{"compound": "monoclinic GaInO4Zn", "space_group": "P2/m", "system": "V_Ga center, Ga and Zn ordered in rows, charge 0, spin 1/2, about C1 symmetry, nucleus: In with 6 O at 2.13 to 2.22 Å, 4.74 Å from the atom with the most spin", "method": "PBEsol on HSE06 geometries", "remark": "the state is in doubt", "integrated spin magnetization in the atom's Voronoi volume [electrons]": 0.000}
{"compound": "H-passivated Si(100)-2×1 (one H on every dimer atom) after H-to-Cl exchange at an areal density of 5.1 nm⁻²", "system": "recoil ejection of Cl from the surface, single recoil event of 5.07 eV, outermost Cl knocked outward at 0° to the surface normal, 1 Cl-Si bond to the substrate, 1.18 nm² supercell at 0 K", "method": "r2SCAN molecular dynamics", "perpendicular kinetic energy E⊥ of Cl at 10.16 fs [eV]": 4.10, "perpendicular kinetic energy E⊥ of Cl at 22.5 fs [eV]": 2.73, "perpendicular kinetic energy E⊥ of Cl at 37.9 fs [eV]": 1.62, "perpendicular kinetic energy E⊥ of Cl at 55.5 fs [eV]": 0.93, "perpendicular kinetic energy E⊥ of Cl at 81.9 fs [eV]": 0.56}
{"compound": "In-Ga-O in the amorphous phase (In:Ga at. ratio 3:1)", "system": "O atom (bonded to 4 In at 2.08 to 2.29 Å), pristine structure from quench run 1", "method": "r2SCAN with semicore states", "remark": "such values missed their lab check; a learned potential made the glass", "NQCC C_Q for ¹⁷O [MHz]": 2.16}
{"compound": "Al/Nb-terminated D022 Al3Nb(001) with a flat, clean surface", "system": "primitive surface mesh", "method": "LAK + Boltzmann transport", "remark": "the same calculation in r2SCAN missed its lab check on pure metals", "diffuse scattering fraction 1 - p (0 for specular scattering)": 0.013, "resistivity size-effect coefficient per surface, Δρ × t, thick-film limit [μΩ cm nm]": 1.87, "pre-relaxation diffuseness 1 - p of electron scattering (0 if perfectly specular)": 0.025, "Δρ·d per surface, thick-film limit, p = 0 [μΩ cm nm]": 147.48}
{"compound": "the reaction SiClF3* → SiClF2* + F* on Si-terminated NiSi2(111)", "method": "rev-vdW-DF2", "remark": "this method missed its lab check", "activation barrier relative to the adsorbed reactant [eV]": 0.95, "Ea,app (from the gas-phase reactant) [eV]": 0.69}
{"compound": "aqueous acid–base equilibrium [Ti(C2O4)(OH)2(H2O)2] ⇌ H⁺ + [Ti(C2O4)(OH)3(H2O)]⁻", "system": "ligand, in any protonation state: oxalate", "method": "ωB97M-V/SMD//B3LYP-D4 with no outer waters and a literature proton hydration energy", "remark": "this method missed its lab check; the method's mean absolute error on like measurements is 4.1 log units", "ionisation constant pKa at 25 °C": -1.1, "standard-state reaction Gibbs free energy (25 °C) [kJ mol⁻¹]": -6.5}
{"compound": "α-AlF3(01-12) with one added AlF3 unit", "system": "ligand transfer F* + AlCl(CH3)2 → CH3* + AlFCl(CH3), which hands CH3 to the added Al atom (originally bonded to 5 F), 1.92 nm² cell", "method": "rev-vdW-DF2//r2SCAN+rVV10", "remark": "not checked against measurements", "energy of adsorption before the reaction step (negative if bound) [eV]": -1.96, "energy change of reaction, separated reactants to products after desorption [eV]": -0.21, "final-state energy before desorption, relative to the separated reactants [eV]": -0.40, "desorption energy (E_des) of the gas-phase product [eV]": 0.19}
{"compound": "the aqueous cleavage of the Ge-O bond of Ge(OH)3-OGe(OH)3 (a cluster model of GeO2) by water (helped by NH3)", "system": "3 further explicit waters, etchant at 1 mol/L, associative path", "method": "PBE0-D3(BJ)/SMD//B3LYP-D4", "remark": "this method missed its lab check; the change with temperature is unreliable", "log10 of the reaction rate per bond in 1/s from the Eyring equation at 80 °C with 1 M etchant": 6.5}
{"compound": "Ga–Cl bond cleavage on electron attachment to gas-phase GaCl giving Cl⁻ and neutral Ga", "method": "B2GP-PLYP-D3(BJ)//ωB97X-D3(BJ)", "remark": "not checked against measurements", "thermochemical reaction threshold ΔE(0 K) [eV]": 1.23}
{"compound": "amorphous Si3N4 with 4.3 F and 4.3 NH per nm²", "system": "band of the Si-F stretch of F bonded to Si (the lower in wavenumber of 2 such; 4 modes per cell), 1.2 nm² cell", "method": "r2SCAN+rVV10", "remark": "one small patch, and a learned potential made the glass", "average bond length for the stretching mode [Å]": 1.597, "Cartesian IFC between the bonded atoms in the bond direction [eV/Å²]": 28.3}
{"compound": "gas-phase reaction Al(Me-amd)I2 → Al(CH3)I2 + CH3NCNCH3", "system": "Me-amd: N,N'-dimethylacetamidinate", "method": "transition-state theory on r2SCAN-D4//PBE0-D3(BJ) with Lindemann falloff", "remark": "the same calculation in ωB97M-V missed its lab check on main-group rates; the saddle lies below the separated products; a bond opens before this saddle, over an unknown barrier", "log10 of the upper limit to the rate constant in s⁻¹ at 300 °C in 100 Pa of N2": -8.2}
{"compound": "gas-phase reaction cyclo[C(CH(CH3)2)CH2CH2CH(CH3)CH2CH] → cyclo[C(CH(CH3)2)CHCH2CH(CH3)CHCH] + H2", "method": "PBE0-D3(BJ)", "remark": "the same calculation in ωB97M-V missed its lab check on main-group barriers", "ΔH‡(298 K), single step [kJ mol⁻¹]": 247.1, "activation entropy of an individual reaction step at 298 K and 1 bar [J/(mol K)]": -6}
{"compound": "the gas-phase dissociative ionization e⁻ + B(OH) → B + OH⁺ + 2 e⁻", "method": "ωB97M-V//ωB97X-D3(BJ)", "remark": "not checked against measurements", "thermochemical reaction threshold ΔE(0 K) [eV]": 19.82}
{"compound": "amorphous-phase HfSiO4", "system": "reaction Si-O + H2O → Si-OH + H-O of one molecule with one Si-O bond, reaction at Si in 4-fold O coordination, cleaving a representative 1.61 Å bond to O that is linked to 1 Si and 2 Hf at 96° and 159° to the cleaved bond", "method": "r2SCAN on r2SCAN+rVV10 geometries", "remark": "barely checked against measurements; a learned potential made the glass; other bonds change too; probably about 0.2 eV too low, to judge by coupled cluster on molecules; the search is unsure in glasses with a metal; includes the molecule's move from another atom, where it may react more easily; the attacked bond doesn't fully break", "barrier to reaction from the molecule's energetically most favourable state beside the bond [eV]": 1.09}
{"compound": "hydroxylated m-ZrO2(-111) at a bridging OH coverage of 4.5 nm⁻²", "system": "C atom (bonded to 3 H and N; one of 4 alike) of intact adsorbed SiMe2(NMe2)2, adsorbed at an areal density of 0.75/nm²", "method": "r2SCAN ΔSCF on r2SCAN+rVV10 geometries", "remark": "its lab check passed, but had no case like this; a bond of the surface opens", "C 1s binding energy (referenced to the vacuum level of the adsorbate-free surface, calibrated to one measured line) [eV]": 290.43}
{"compound": "the reaction Si3H8* → SiH3SiH2SiH2* + H* on Si-terminated C49-TiSi2(021) (axes a < c < b)", "method": "r2SCAN+rVV10//rev-vdW-DF2", "remark": "the same calculation in rev-vdW-DF2 missed its lab check; the barrier may be too low, as DFT didn't follow the whole path", "Ea,app (from the gas-phase reactant) [eV]": -0.86}
{"compound": "the reaction cyclo[C(C(C)(CH3))CHCHC(CO)CHCH]* → cyclo[C(C(C)(CH3))CHCHC(C)CHCH]* + O* on Ru(10-11)", "method": "rev-vdW-DF2", "TS C···O distance (bond cleavage) [Å]": 2.10, "TS imaginary mode frequency with a frozen slab (absolute value) [cm^-1]": 339, "net charge on the adsorbate at the saddle point (Bader partitioning) [e]": -1.80, "ZPE correction to Ea,fwd [eV]": -0.06}
{"compound": "MoSi2", "system": "crystal surface cut parallel to the (2 2 -1) plane, C11b structure, unreconstructed, vicinal to (110), lowest-energy edge termination in PBEsol at midway chemical potentials, whose least coordinated atom is Si with 5 neighbours, with 1 more Si atom per period than the crystal and its terraces would have", "method": "LDA on rescaled PBEsol geometries", "remark": "not checked against measurements", "surface energy σ (chemical potentials midway between the pure elements' limits) [J/m^2]": 2.52}
{"compound": "gallium- and chlorine-doped TiO2 anatase (1 Ga in place of titanium and 1 Cl in place of oxygen in 16 formula units)", "system": "space group P1, fully optimized lattice, most stable atomic arrangement found, axes referred to ideal anatase with a ≤ b", "method": "LDA", "remark": "not checked against measurements; the cell is polar, so this may be a frozen ferroelectric's response; includes local shifts around the defects", "ionic polarization calculated from formal charges [μC/cm2]": 3.8}
{"compound": "the Σ37 (610)[001] symmetric tilt grain boundary in CsCl-type RuAl", "method": "PBEsol", "remark": "not checked against measurements", "work of separation, W_sep [J/m^2]": 4.36}
{"compound": "gas-phase dissociative ionization e⁻ + MoCp2H2 → MoCpH2⁺ (rearranged) + Cp + 2 e⁻", "method": "ωB97M-V//ωB97X-D3(BJ)", "remark": "not checked against measurements", "thermochemical reaction threshold ΔE(0 K) [eV]": 11.53}
{"compound": "cubic InP", "space_group": "F-43m", "system": "Shockley partial of 90° character, Burgers vector 1/6⟨112⟩, line along ⟨110⟩, glide plane (111), core structure: glide set, with the double-period reconstruction, dipole array with cores 20 Å apart", "method": "r2SCAN", "remark": "not checked against measurements", "shortest In-P bond length at the P core [Å]": 2.49, "d_max(In–P) at the P core [Å]": 2.71, "d(P-P) at the P core [Å]": 2.24}
{"compound": "anion-doped polar o-ZrO2 with 3.12% of the anion sites occupied by N and 1.56% of the O sites vacant as charge compensation", "system": "single-domain (111)-oriented film, +2% biaxial strain, Zr32O61N2 supercell, axis 1 along the long axis, axis 3 along the polarization referenced to fluorite", "method": "r2SCAN+rVV10", "remark": "not checked against measurements", "e33 [C m⁻²]": -1.19, "e31 [C m⁻²]": -2.00, "e32 [C m⁻²]": -1.79, "e15 [C m⁻²]": -0.28, "e24 [C m⁻²]": 0.77}
{"compound": "gas-phase reaction Be(NEtMe)2 → BeH(NEtMe) + MeN=CHMe", "method": "PBE0-D3(BJ)", "remark": "not checked against measurements", "heat of reaction at 298 K (ΔH, negative if exothermic) [kJ mol⁻¹]": 180.4, "molar reaction entropy Δ_rS_m at 298 K and 1 bar [J/(mol K)]": 175}